orthorhombic Sr<sub>2</sub>La<sub>2</sub>O<sub>5</sub> in Cmcm by PBE0 => PBE0 band gap 5.23 eV
cubic K<sub>6</sub>CdBr<sub>8</sub> in Fm-3m by PBE0 => PBE0 band gap 5.38 eV
orthorhombic perovskite CdHfO<sub>3</sub> by PBE0 => PBE0 band gap 4.77 eV
rhombohedral CaHgO<sub>2</sub> in R-3m by PBE0 => PBE0 band gap 4.56 eV
monoclinic CaTeO<sub>3</sub> in P2<sub>1</sub> by PBE0 => PBE0 band gap 5.16 eV
monoclinic KTmBr<sub>4</sub> in C2/c by PBE0 (remark: 4f levels left out) => PBE0 band gap 6.11 eV
monoclinic Sr<sub>3</sub>CaHf<sub>4</sub>O<sub>12</sub> in Pm by PBE0 => PBE0 band gap 6.66 eV
Bi28Mo2O47 in P1 by PBE0 => PBE0 band gap 3.24 eV
Hf3SnO8 in P2 by PBE0 => PBE0 band gap 6.27 eV